First-principles data

We ran RPA@r²SCAN on Ca2MnMoO6 in I4/m (remark: doubtful: it includes the strain energy of another functional's geometry) and found that its formation energy from the elements is -2.51 eV/atom.
When Sr<sub>3</sub>HfTiO<sub>7</sub> in I4mm is calculated with r²SCAN, the formation energy from the elements is -3.51 eV/atom.
When PdS<sub>2</sub>Br<sub>6</sub> in P-1 is calculated with SCAN+rVV10, the formation energy from the elements is -0.38 eV/atom.
We ran PBEsol on RbCuAlF<sub>6</sub> in P312 and found that its formation energy from the elements is -2.69 eV/atom.
We ran MACE-MPA-0+D3(BJ) (machine-learned potential) on AlHf2NbO8 in I-4m2 and found that its formation energy from the elements is -3.17 eV/atom.
We ran HSE06 on CsRbCu<sub>2</sub>F<sub>6</sub> in I422 and found that its formation energy from the elements is -2.10 eV/atom.
We ran PBEsol on Fe<sub>3</sub>Mn<sub>2</sub>Pt<sub>4</sub>Ni<sub>3</sub> in P2/m (remark: doubtful) and found that its formation energy from the elements is -0.14 eV/atom.
We ran PBEsol on Au3Sn in Fm-3m and found that its formation energy from the elements is -0.04 eV/atom.